First-principles data

compound  symmetry  functional  result
HfRh4Si2  Pnma  DFT-r2SCAN  5d orbital population per Hf atom (occupied states) 2.8; normalized first moment of the occupied Hf 5d projected density of states about E_F -3.35 eV; 4d orbital population per Rh atom (occupied states) 8.4; normalized first moment of the occupied Rh 4d projected density of states about E_F -3.29 eV; 3p orbital population per Si atom (occupied states) 2.7; normalized first moment of the occupied Si 3p projected density of states about E_F -4.80 eV
La3As2O7Cl  P4_2/mnm  DFT-r2SCAN  heat of formation -2.88 eV atom⁻¹
ScNi2Zn  I4/mmm  DFT-r2SCAN  optical absorption per unit volume of a small spherical particle in water between 400 and 700 nm 22 μm²/μm³; optical absorption per unit volume of a small spherical particle in water between 700 and 1350 nm 6.4 μm²/μm³
KCuCoBr5  C2/c  r2SCAN+U+rVV10  magnetic moment per atom 0.00 μ_B/atom
YCu2AlGe  I4mm  DFT-r2SCAN  heat of formation -0.51 eV atom⁻¹
RhZnSn4  I4/mcm  DFT-r2SCAN  real permittivity ε′ at 633 nm -0.94; ε_2 at 633 nm 30
Ba2NiTe4O10Cl2  P-1  r2SCAN+U  elastic shear modulus 21.7 GPa; Young's modulus 55.1 GPa; transverse contraction ratio 0.27; crystal density 5.05 g cm⁻³; K 37.4 GPa; universal elastic anisotropy index 1.3
AgPdTe4  C2/m  r2SCAN+rVV10  heat of formation -0.17 eV atom⁻¹
Ta2Cr3Ge  R-3m  DFT-r2SCAN  calculated E_g (with SOC) 0.00 eV
Pd7AgSb2  I4/mmm  DFT-r2SCAN  ħω_p (intraband, unscreened) 5.02 eV; smallest principal Drude plasma energy ħω_p 4.59 eV; −Re(ε)/Im(ε) at a wavelength of 633 nm 0.40; α_s (opaque sample) 35 %; T_lum (film thickness 10 nm) 29 %; width of the photon-energy range with hyperbolic dispersion 0.00 eV
Au7Ga3  P6_3mc  DFT-r2SCAN  heat of formation -0.11 eV atom⁻¹
Sc5Pd2Au  I4/mcm  DFT-r2SCAN  magnetic moment per atom 0.07 μ_B/atom